Q: What does r2SCAN+D3(BJ) give for HfTaS2Se2 in C2/m?
A: The energy of formation is -1.4 eV per atom.